First-principles data

Crystal  Symmetry  System  Functional  Electron effective mass [m0]
Ga2PBr  R3m  -  PBEsol+D3  0.37
MoW3S8  -  sheet  GFN1-xTB (tight binding)  0.46
W2Mo2S3Se5  Pm  +1.2% biaxial strain in the (001) plane  GFN1-xTB (tight binding)  0.84
indium gallium oxide InGaO3  Cm, no. 8  under uniaxial strain of +2% in the [010] direction, other dimensions fixed  PBEsol  0.17